[DFT (r2SCAN)] hafnium disilicide (HfSi2) (Cmcm), substrate-free layer, 3.16 nm thick, parallel to the (010) plane, 21 atomic layers thick, Si surface and Hf subsurface layers on each side, 2.10 Å apart before relaxation: density of states at the Fermi level = 0.245 states/(eV atom)
[PBEsol on rescaled r²SCAN geometries] dipalladium silicide (Pd2Si) (P-62m), substrate-free layer, 1.25 nm thick, parallel to the (0001) plane, 7 atomic layers thick, both Pd/Si surface layers 1.75 Å above the subsurface Pd/Si layer as cut: density of states at the Fermi level = 0.108 states/(eV atom)
[LDA on PBEsol geometries] RuAl (Pm-3m), randomly placed Ru atoms on Al sites, 6.1 per 100 lattice sites, or 12% of the Al sites, begun with parallel moments: density of states at the Fermi level = 0.80 states/(eV atom)
[LDA on PBEsol geometries] rhodium aluminide (RhAl) (Pm-3m), random distribution of Si on the Al sublattice, c = 6.1/100 per lattice site, or 12% relative to Al sites only: density of states at the Fermi level = 0.49 states/(eV atom)